| Crystal | System | Theory | Remark | O Bader charge (ground state) [e] | O Bader charge (core-hole state, incl. hole charge) [e] |
|---|---|---|---|---|---|
| α-cristobalite SiO2(101) with 4.9 single silanols per nm² | surface O atom (bonded to Si, and to Si of the adsorbate; 0.1 Å above the adsorbate-free surface's top heavy atom) beside the adsorbed product of the step O-Si(SiCl3)Cl2* + H → O-Si(SiCl3)Cl* + HCl (earlier: Si2Cl6 binds at O-H and loses Cl as HCl; SiCl3 = trichlorosilyl), coverage 0.61 per nm² | r2SCAN on r2SCAN+rVV10 geometries | the product may have lower forms | -1.62 | -0.93 |